Simulation summary

formula	system	method	remark	ΔEB(Ga 1s, initial state) with respect to the pristine-film Ga average [eV]	change in the atom's initial-state Ga 1s binding energy on introducing the defect [eV]
amorphous Ga2O3	Ga atom (bonded to 5 O; to 6 O without the defect; 2.18 Å from the defect) at an O vacancy (charge 0; the missing O was bonded to 4 Ga; nearest metals Ga at 1.2 Å, Ga at 1.7 Å, Ga at 2.2 Å, Ga at 2.5 Å and Ga at 3.5 Å)	DFT-r2SCAN	not checked against measurements; a learned potential made the glass; with the core hole its sign may differ	0.20	0.39
a-InGaZnO4	Ga atom (bonded to 4 O; to 5 O without the defect; 2.02 Å from the defect) at an O vacancy with one H 2.3 Å away (charge +1; as H on metal; the missing O was bonded to 1 In, 1 Ga and 2 Zn; the metals nearest to the vacant site are Ga at 2.0 Å, Zn at 2.2 Å, Zn at 2.4 Å, In at 3.0 Å and Ga at 3.1 Å)	DFT-r2SCAN	not checked against measurements; a learned potential made the glass; without the cell's charged background, about 0.2 eV higher per unit of positive charge; with the core hole its sign may differ	0.19	0.30
amorphous gallium-zinc oxide (5:1 Ga:Zn)	Ga atom (bonded to 4 O; 3.86 Å from the defect) at interstitial H (charge -1; as H on metal; nearest metals Ga at 1.6 Å, Ga at 2.3 Å, Ga at 2.6 Å, Ga at 3.0 Å and Ga at 3.2 Å)	DFT-r2SCAN	not checked against measurements; a learned potential made the glass; usually not the lowest form at this charge; without the cell's charged background, about 0.2 eV higher per unit of positive charge; with the core hole its sign may differ	0.15	-0.11
amorphous indium-gallium oxide (1:5 In:Ga)	Ga atom (bonded to 4 O; 3.65 Å from the defect) at interstitial H (charge +1; as a hydroxyl; nearest metals Ga at 2.4 Å, Ga at 2.5 Å, Ga at 2.6 Å, Ga at 3.0 Å and Ga at 3.4 Å)	DFT-r2SCAN	not checked against measurements; a learned potential made the glass; without the cell's charged background, about 0.2 eV higher per unit of positive charge; with the core hole its sign may differ	0.17	0.02
amorphous indium-gallium oxide (1:2 In:Ga)	Ga atom (bonded to 4 O; 3.16 Å from the defect) at interstitial H (charge +1; as a hydroxyl; nearest metals Ga at 2.4 Å, In at 2.6 Å, Ga at 3.1 Å, Ga at 3.2 Å and In at 3.2 Å)	DFT-r2SCAN	not checked against measurements; a learned potential made the glass; includes a lasting rearrangement of the glass; without the cell's charged background, about 0.2 eV higher per unit of positive charge; with the core hole its sign may differ	-0.06	0.10
amorphous Ga-Zn oxide (Ga:Zn = 2:1)	Ga atom (bonded to 4 O; 3.96 Å from the defect) at an O vacancy holding one H (charge +1; as H on metal; the missing O was bonded to 2 Ga and 1 Zn; nearest metals Ga at 2.1 Å, Zn at 2.4 Å, Ga at 2.5 Å, Ga at 2.6 Å and Zn at 3.2 Å)	DFT-r2SCAN	not checked against measurements; a learned potential made the glass; without the cell's charged background, about 0.2 eV higher per unit of positive charge; with the core hole its sign may differ	-0.33	0.07
amorphous gallium-zinc oxide (1:1 Ga:Zn)	Ga atom (bonded to 4 O; 3.20 Å from the defect) at an O vacancy holding two H (charge +2; as one H on metal and a hydroxyl; the missing O was bonded to 2 Ga and 1 Zn; nearest metals Zn at 1.7 Å, Ga at 1.8 Å, Ga at 3.0 Å, Ga at 3.1 Å and Ga at 3.6 Å)	DFT-r2SCAN	not checked against measurements; a learned potential made the glass; includes a lasting rearrangement of the glass; without the cell's charged background, about 0.2 eV higher per unit of positive charge; with the core hole its sign may differ	-0.27	-0.01